DFT results

Ag2AlGeS4 in No. 82
functional: DFT-r2SCAN
average electron effective mass: 2.30 m₀

Ca2IrPd3Si4 in No. 115
functional: DFT-r2SCAN
Ir 5d orbital occupancy per atom: 8.2
band center ε_5d − E_F of occupied Ir states: -3.51 eV
Pd 4d orbital occupancy per atom: 9.3
band center ε_4d − E_F of occupied Pd states: -4.32 eV
Si 3p orbital occupancy per atom: 3.0
band center ε_3p − E_F of occupied Si states: -3.72 eV

Sr4Tl2N in No. 141
functional: DFT-r2SCAN
calculated electronic band gap: 0.00 eV

Li4RhIn in No. 11
functional: DFT-r2SCAN
Rh 4d partial density of states at the Fermi level per eV per Rh atom: 0.68
In 5s partial density of states at the Fermi level per eV per In atom: 0.037
In 5p partial density of states at the Fermi level per eV per In atom: 1.07

HgCr2S4 in No. 227
functional: DFT-r2SCAN
density of states effective mass for electrons: 0.076 m₀
effective density of states for electrons at T = 300 K: 5.2e+17 cm⁻³
ΔE to next CB (same spin): 1.21 eV
ΔE from CBM to opposite-spin CBM: 0.95 eV
hole effective mass: 3.6 m₀
hole DOS mass m_dh: 8.6 m₀

Tl2SrTa2O7 in No. 12
functional: r2SCAN+rVV10
average electron effective mass: 0.48 m₀

C10H7BrN2O2 in No. 2
functional: r2SCAN+rVV10
elastic tensor component C11: 24.7 GPa
elastic tensor component C12: 13.0 GPa
elastic tensor component C13: 9.5 GPa
elastic tensor component C22: 16.2 GPa
elastic tensor component C23: 6.3 GPa
elastic tensor component C33: 20.2 GPa

Ca7Sn3O2 in No. 65, 119Sn Mössbauer spectrum
functional: DFT-r2SCAN
mean isomer shift δ with respect to CaSnO3 or SnO2: 1.84 mm/s

BiAsO3 in No. 14
functional: r2SCAN+rVV10
elastic tensor component C11: 95.8 GPa
elastic tensor component C12: 18.5 GPa
elastic tensor component C13: 20.6 GPa
elastic tensor component C22: 65.2 GPa
elastic tensor component C23: 19.7 GPa
elastic tensor component C33: 87.3 GPa

LaNi2Cu2 in I4/mmm
functional: DFT-r2SCAN
imaginary part of the dielectric constant due to interband transitions at 3 eV: 14
imaginary part of the dielectric constant due to interband transitions at 5 eV: 5.8

SrZnOS in No. 36
functional: DFT-r2SCAN
r2SCAN band gap before spin-orbit correction: 3.09 eV

YFeIr in No. 74
functional: DFT-r2SCAN
calculated electronic band gap: 0.00 eV